When phosphorus at the silicon position next to a native carbon interstitial in 4H-SiC in P63mc, no. 186 (4H polytype, charge +1, spin 1, on the hexagonal site of Si, about Cs symmetry, nucleus: C with 4 Si at 1.84 to 1.90 Å, 3.67 Å from the atom with the most spin, mean of 2 alike) is calculated with hybrid DFT (HSE06), the principal ¹³C hyperfine value (smallest in size) is 12.1 MHz, the principal ¹³C hyperfine value (middle in size) is 12.1 MHz, the principal ¹³C hyperfine value (largest in size) is 17.1 MHz and the core-polarization part of the isotropic ¹³C hyperfine coupling is -1.20 MHz.